DFT results

Crystal; Space group; Method; Volume-normalized absorption cross section of a small nanosphere in water (400–700 nm) [μm²/μm³]; Volume-normalized absorption cross section of a small nanosphere in water (700–1350 nm) [μm²/μm³]
monoclinic Hf3Te4; C2/m; r2SCAN+rVV10; 11; 10